{"compound": "Li2Mn3F8", "space_group": "P-1, #2", "method": "r2SCAN+U", "remark": "the magnetic order is undecided", "magnetic moment [μB/atom]": 0.4}
{"compound": "CsCu4S3", "space_group": "P4/mmm, #123", "method": "r2SCAN", "density [g/cm³]": 5.31, "energy above competing phases [meV/atom]": 9, "cohesive energy [eV/atom]": 3.67, "states at Fermi level [per eV per atom]": 0.49}
{"compound": "Mo2AlSi3", "space_group": "C2, #5", "method": "r2SCAN", "bulk modulus [GPa]": 201}
{"compound": "Fe5Sb4", "space_group": "P6_3/mmc, #194", "method": "PBE", "magnetic moment [μB/atom]": 0.3}
{"compound": "ZrCu", "space_group": "Pm-3m, #221", "method": "PBE", "volume [Å³/atom]": 18}
{"compound": "LiMnCuGe", "space_group": "F-43m, #216", "method": "r2SCAN", "volume [Å³/atom]": 13}
{"compound": "La3HfAs5", "space_group": "P6_3/mcm, #193", "method": "r2SCAN", "density [g/cm³]": 7.41, "energy above competing phases [meV/atom]": 40, "cohesive energy [eV/atom]": 5.08, "states at Fermi level [per eV per atom]": 0.22}
{"compound": "YRhPb", "space_group": "P-62m, #189", "method": "r2SCAN", "volume [Å³/atom]": 22}
{"compound": "Ag3Zr2F14", "space_group": "C2/m, #12", "method": "r2SCAN", "density [g/cm³]": 4.45, "cohesive energy [eV/atom]": 4.43}
{"compound": "NH4P", "space_group": "P21/c", "method": "r2SCAN", "formation energy [eV/atom]": -0.2}
{"compound": "TlCrSe2", "space_group": "R3m", "method": "r2SCAN", "magnetic moment [μB/atom]": 0.8}
{"compound": "Eu2FeP2", "space_group": "P-3m1", "method": "r2SCAN+rVV10", "volume [Å³/atom]": 22}
{"compound": "LuTaO4", "space_group": "P-1, #2", "method": "PBEsol", "magnetic moment [μB/atom]": 0.0}
{"compound": "RuReO4", "space_group": "I4_1md, #109", "method": "r2SCAN", "magnetic moment [μB/atom]": 0.0}
{"compound": "MnFeSi2", "space_group": "P21", "method": "r2SCAN", "formation energy [eV/atom]": -0.3}
{"compound": "NaCu6O8", "space_group": "Fm-3m", "method": "r2SCAN", "magnetic moment [μB/atom]": 0.2}
{"compound": "Zr3N3SeCl", "space_group": "R-3m, #166", "method": "HSE06", "computed least direct gap [eV]": 2.63}
{"compound": "TlVCl3", "space_group": "P6_3/mmc, #194", "method": "PBE", "formation energy [eV/atom]": -1.2}
{"compound": "CsNbF6", "space_group": "P3m1, #156", "method": "PBE0", "formation energy [eV/atom]": -3.3}
{"compound": "Nb2OsB2", "space_group": "P4/mbm, #127", "method": "r2SCAN", "density [g/cm³]": 11.04, "energy above competing phases [meV/atom]": 38, "cohesive energy [eV/atom]": 7.33, "states at Fermi level [per eV per atom]": 0.44}
{"compound": "FeTiO3", "space_group": "R-3", "system": "no spin", "experiment": "FeTiO3 (ilmenite, R-3): density 4.72 g/cm³ (from specific gravity)", "method": "r2SCAN+U", "density [g/cm³]": 5.17}
{"compound": "NaCuMnSe2", "space_group": "P3m1, #156", "method": "r2SCAN", "magnetic moment [μB/atom]": 0.0}
{"compound": "Li2CrN2", "space_group": "P2_1/c, #14", "method": "r2SCAN", "largest atomic moment [μB]": 1.30, "magnetisation [T]": 0.00, "lead of parallel spins over the best other order [meV per magnetic atom]": -69.1}
{"compound": "KAg(NO3)2", "space_group": "R3", "method": "r2SCANh", "computed band gap [eV]": 3.6}
{"compound": "TcSi", "space_group": "Pm-3m", "experiment": "TcSi (P213): density 7.848 g/cm³ (X-ray)", "method": "r2SCAN+rVV10", "density [g/cm³]": 8.22, "energy above competing phases [meV/atom]": 95, "cohesive energy [eV/atom]": 6.17, "states at Fermi level [per eV per atom]": 0.62}
{"compound": "Ta2NiOs", "space_group": "P4/nmm", "method": "PBE", "magnetic moment [μB/atom]": 0.0}
{"compound": "MnFe3Ir3Pd", "space_group": "C2/m, #12", "method": "r2SCAN", "density [g/cm³]": 13.72, "cohesive energy [eV/atom]": 5.55, "states at Fermi level [per eV per atom]": 0.338}
{"compound": "TiTaNb", "space_group": "I4mm", "method": "PBE", "volume [Å³/atom]": 18}
{"compound": "NbP2", "space_group": "C2/m, #12", "method": "r2SCAN", "formation energy [eV/atom]": -0.8}
{"compound": "EuNi2As2", "space_group": "P4/nmm", "method": "PBE", "largest atomic moment [μB]": 6.64, "magnetisation [T]": 0.00, "size of the spin polarisation at Fermi level [%]": 0.0, "lead of parallel spins over the best other order [meV per magnetic atom]": -8.3}
{"compound": "CaPb2TeO6", "space_group": "R-3, #148", "experiment": "CaPb2TeO6 (monoclinic): density 7.888 g/cm³ (X-ray density)", "method": "r2SCAN", "density [g/cm³]": 7.84, "energy above competing phases [meV/atom]": 6, "cohesive energy [eV/atom]": 4.43}
{"compound": "KPt3AlO8", "space_group": "R-3m, #166", "method": "r2SCAN", "bulk modulus [GPa]": 53}